Simulation summary

Task: estimate the SevenNet-l3i5 (machine-learned potential) result for Lu2Hf4C3N3 in P2/m.
Answer: shear modulus (Hill average) 140.3 GPa, Young's modulus (Hill average) 345.1 GPa, highest zone-centre vibration of the computed cell 653.2 cm⁻¹, Poisson's ratio (Hill average) 0.229, longitudinal speed of sound in a polycrystal 5.678 km/s and transverse speed of sound in a polycrystal 3.365 km/s

Task: estimate the LDA result for I substituting for S (3-fold site) in Bi3S4 in R-3m (1 in 16).
Answer: density of states within about 0.4 eV of the Fermi level 0.373 states/eV per atom

Q: What does HSE06 give for Cd6SSe5 in P31m?
A: The lattice constant a is 7.478 Å, the lattice constant c is 7.035 Å, the density is 5.368 g/cm³, the mean distance to the nearest neighbour is 2.614 Å and the shortest distance between two atoms is 2.557 Å.

Task: estimate the N12 result for a Sb-for-Hf substitution in 1T-hafnium(IV) telluride (1 in every 9 substituted) (remark: doubtful).
Answer: density of states within about 0.4 eV of the Fermi level 0.278 states/eV per atom

Q: What does HSE06 give for Co7Ni in Fm-3m?
A: The density of states within about 0.4 eV of the Fermi level is 0.460 states/eV per atom, the spin polarisation near the Fermi level is -51.38 % and the largest spin moment on one atom is 2.151 μB.

Task: estimate the HISS result for Y6Al2O in Fm-3m.
Answer: calculated band gap 0.00 eV

Q: What does rev-vdW-DF2 give for the (100) CaRuRhC2 surface in I-4m2 (14.8 Å thick)?
A: The work function is 4.94 eV.

Task: estimate the PBEsol result for a Sb-for-Nb substitution in Li2NbO3 in C2/m (1 in every 6 substituted).
Answer: substitution energy 4.35 eV

Q: What does HSE06 give for the (010) Cs2SrZn2S4 surface in C2/m (4.1 Å thick)?
A: The electron affinity is 1.72 eV.

Task: estimate the DD-r2SCANH result for a Co-for-Zn substitution in ilmenite-type zinc tin trioxide in R-3 (1 in every 8 substituted).
Answer: calculated gap between filled and empty levels 3.554 eV, net spin moment of the cell 3 μB and largest spin moment on one atom 2.775 μB

Q: What does HSE06 give for neutral antisite Na on the La sublattice (site 1 of 2) in NaLa2NbO6 in R3 (supercell size: 30 atoms)?
A: The calculated widest gap near the Fermi level is 2.362 eV, the calculated gap between filled and empty levels is 2.305 eV, the net spin moment of the cell is 2 μB and the largest spin moment on one atom is 0.679 μB.

Q: What does HSEsol give for TaNb4Si3 in I4/mcm?
A: The density of states within about 0.4 eV of the Fermi level is 0.407 states/eV per atom.

Task: estimate the r2SCAN+SOC result for the (110) MgHfCuZn surface in F-43m (4.5 Å thick) (remark: doubtful: it includes the strain energy of another functional's geometry).
Answer: surface energy 1.37 J/m2

Q: What does PBEsol give for HfTiS2Se2 in Pm?
A: The density of states within about 0.2 eV of the Fermi level is 0.111 states/eV per atom.

Q: What does HSE06 give for the (11-20) surface of HfZrPd4In2 in P-6m2 (4.5 Å film)?
A: The work function is 4.43 eV.

Q: What does r2SCAN give for the (110) Ti4MnIr surface in P4/mmm (8.5 Å thick) (remark: doubtful)?
A: The calculated band gap is 0.00 eV.

Q: What does HSE06 give for a (001) surface slab of Y5Ir2 (around 7 angstroms thick, outermost iridium swapped out for copper)?
A: The calculated band gap is 0.00 eV.

Q: What does HSE06 give for Ru4Ga in I4/m?
A: The density of states within about 0.4 eV of the Fermi level is 0.822 states/eV per atom.

Q: What does HSE06 give for a neutral Ni monovacancy in Sc2NiAl in Pmm2 (supercell size: 32 atoms)?
A: The density of states within about 0.4 eV of the Fermi level is 0.419 states/eV per atom.

Task: estimate the r2SCAN+D3(BJ) result for TeP2O6F2 in P-3.
Answer: mean electron mass 1.18 m_e

Q: What does HISS give for the (11-20) HgZn2S3 surface in P3m1 (7.8 Å thick)?
A: The calculated band gap is 3.06 eV.

Task: estimate the r2SCAN result for a Pd-for-P substitution (site 4 of 4) in β-zinc diphosphide in P21/c (6.25% Pd substitution).
Answer: lattice constant a 8.796 Å, lattice constant b 7.275 Å, lattice constant c 7.619 Å, mean distance from the doped site to its 4 nearest neighbours 2.423 Å and change in volume per atom 1.029 %

Q: What does AM05 give for MgZnSiO4 in Imma?
A: The mean electron mass is 0.34 m_e.

Task: estimate the PBEsol result for a neutral Zr monovacancy in Zr2TiNi9 in P4/mmm (supercell size: 48 atoms) (remark: doubtful: the average over energy may be far from the value at the Fermi level itself, and can even change the other way).
Answer: density of states within about 0.4 eV of the Fermi level 0.651 states/eV per atom

Q: What does r2SCAN+rVV10 give for Cu2Ru10Ir15Co9 in P31m (middle dopant–dopant configuration)?
A: The density of states within about 0.4 eV of the Fermi level is 0.958 states/eV per atom, the spin polarisation near the Fermi level is -0.16 %, the net spin moment of the cell is 18.43 μB and the largest spin moment on one atom is 1.962 μB.

Q: What does PBEsol give for the (11-20) HfTi2C2 surface in R-3m (7.9 Å thick)?
A: The surface energy is 3.02 J/m2.

Q: What does HISS+SOC give for a sheet of YHBrI in P-3m1 (1 layer)?
A: The calculated smallest direct gap is 4.478 eV and the hole mass (harmonic mean over directions) is 0.973 m_e.

Task: estimate the PBEsol result for the (101) surface of Ni8P in I4/mmm (9.4 Å film).
Answer: density of states within about 0.2 eV of the Fermi level 1.464 states/eV per atom, spin polarisation near the Fermi level -48.65 % and largest spin moment on one atom 0.422 μB

Q: What does r2SCAN+rVV10 give for Pb6S2SeTe3 in C2/m?
A: The volume is 30.5 Å³/atom.

Q: What does r2SCAN give for a Sc-for-vanadium substitution in A15 V3Au in Pm-3n (1 in every 24 substituted)?
A: The substitution energy is -0.12 eV.

Q: What does r2SCAN+rVV10 give for W2Te3S in Cm?
A: The energy of formation is -0.28 eV/atom.

Task: estimate the PBEsol result for Li2MgZrSe2S2 in P2/m.
Answer: hole mass (harmonic mean over directions) 0.486 m_e, shear modulus (Hill average) 33.14 GPa, Young's modulus (Hill average) 81.89 GPa, highest zone-centre vibration of the computed cell 365.4 cm⁻¹, energy of mixing from Li2MgZrSe4 and Li2MgZrS4 in the P2/m structure 20.58 meV/atom and Poisson's ratio (Hill average) 0.235